Computed values

r2SCAN meta-GGA run on Al2GeMgP4 in I-42m finished: bulk modulus B = 81 GPa
r2SCAN+rVV10 run on O3TiTl2 in Pnma, (101) face finished: surface formation energy = 0.35 J/m^2
r2SCAN meta-GGA run on RuRh4Pd2Hg3Ga6 in Pmmm finished: weighted surface energy of the Wulff shape = 0.85 J/m^2, fraction of the Wulff shape covered by the predominant {hkl} family = 47 %, flatness of the crystal's equilibrium form = 2.05, Wulff shape elongation = 1.05, ECS sphericity = 0.82, formation energy of a 5 nm nanoparticle = -0.398 eV atom⁻¹
r2SCAN meta-GGA run on BeZn2 in I4/mcm finished: ΔE_f = 0.12 eV atom⁻¹
HSE06 hybrid DFT run on KN5OSr2Ti3 in P4/nmm finished: calculated E_gap = 1.76 eV
r2SCAN meta-GGA run on Zn2I3F in Cmc21, (130) surface finished: surface formation energy = 0.06 J/m^2
r2SCAN meta-GGA run on Co2Sn5 in C2/c finished: elastic shear modulus = 32 GPa, modulus of elasticity in tension = 85 GPa
r2SCAN+U+rVV10 run on titanium tetrafluoride (TiF4) in P1 finished: elastic shear modulus = 15 GPa, modulus of elasticity in tension = 35 GPa
r2SCAN meta-GGA run on BiC6Ge4Hf12Pb in P-6 finished: ΔE_f = -0.81 eV atom⁻¹
the study of adsorption in HSE06+D4 (starting from r2SCAN's structures) run on C3Hf3NaSe2Ta in R3m, (0001) face (remark: on one of two sides that nearly tie) finished: HSE06-D4 E_ad of O = 1.85 eV
r2SCAN meta-GGA run on CdNb6Pt in Pm-3 finished: volume = 17.8 Å³/atom
r2SCAN meta-GGA run on Ir2PRu2Si3 in P2_1/c finished: volume = 13.6 Å³/atom
r2SCAN meta-GGA run on K2O5Th2 in Pnna finished: magnetic moment = 0.00 μ_B/atom
DFT (PBEsol) run on Hf3N4Na2 in R-3m, (0001) face finished: surface formation energy = 0.41 J/m^2
r2SCAN meta-GGA run on As2Ni4Sc in P4_2/mnm, He_i (remark: in a cell of 28 atoms) finished: binding energy E_b of one inserted He atom = -2.61 eV, volume change on inserting one He atom = 5.4 Å3
r2SCAN meta-GGA run on Au3BeCu6Zn5 in Imm2 finished: ΔE_f = -0.12 eV atom⁻¹
r2SCAN meta-GGA run on Al3BaSi in P4/mmm finished: density = 3.54 g/cm3, energy relative to competing phases = 55 meV atom⁻¹, cohesive energy = 3.77 eV atom⁻¹, total density of states (TDOS) at E_F = 0.29 per eV per atom
r2SCAN meta-GGA run on AgCr2F7 in Pnma, (010) face finished: IP = 5.60 eV
r2SCAN+rVV10 run on K2Sb3Zn3 in P6_3/mcm finished: elastic shear modulus = 10 GPa, modulus of elasticity in tension = 26 GPa
r2SCAN meta-GGA run on La7Nb in Fm-3m, (111) face (remark: on the La3Nb side of (111), C next to La, H to La and Nb) finished: r2SCAN final-state (FS) energy of CH4 split into neighbouring adsorbates = -0.86 eV
r2SCAN meta-GGA run on N9Ta7 in P321, (10-11) face finished: work function = 3.53 eV
r2SCAN meta-GGA run on As8GaO32Sc7 in Cmm2, no spin finished: density = 4.54 g/cm3, cohesive energy = 5.36 eV atom⁻¹
r2SCAN+rVV10 run on CuGe10MoSe4Te8 in P3m1 finished: bulk modulus B = 42 GPa
r2SCAN-L run on Ga2Rh3Ti in P4/nmm finished: density = 9.71 g/cm3, total density of states (TDOS) at E_F = 0.38 per eV per atom